Simulation summary

## Ca2NiMoO6 [#12]
r2SCAN+U results
ΔE_f: -2.47 eV per atom

## Sn2VO5 [C2/m]
r2SCAN+U+rVV10 results
ΔE_f: -1.84 eV per atom

## Ti2O3(NO3)2 [#12]
r2SCAN+U+rVV10 results
ΔE_f: -1.64 eV per atom

## Sc4B3Bi [P3m1]
r2SCAN results
ΔE_f: -0.41 eV per atom

## AgFe4F14 [#14]
HSE06 results
ΔE_f: -2.39 eV per atom

## Ag3NSeO3 [#161]
HSE06 results
ΔE_f: -0.03 eV per atom

## In2N [P-3m1]
r2SCAN results
ΔE_f: 0.19 eV per atom

## Ca2Ru3Ir2B4 [#69]
r2SCAN results
ΔE_f: -0.48 eV per atom

## A15 Nb
r2SCAN results
ΔE_f: 0.10 eV per atom

## BaIn2Ge2As2 [#164]
r2SCAN+rVV10 results
ΔE_f: -0.53 eV per atom

## Y2MgSe4 [C2/m]
r2SCAN+rVV10 results
ΔE_f: -1.97 eV per atom

## patronite VS4 [#15]
r2SCAN+rVV10 results
ΔE_f: -0.66 eV per atom